PBEsol run on HfAuNiCu in #47 finished: heat of formation = -0.18 eV per atom
RPA@r2SCAN run on MgNiPd2 in #123 finished: heat of formation = -0.40 eV per atom
SevenNet-l3i5 (machine-learned potential) run on YLuNb2O8 in #82 finished: heat of formation = -3.10 eV per atom
PBEsol run on In3Ga3AlSb7 in #160 finished: heat of formation = -0.08 eV per atom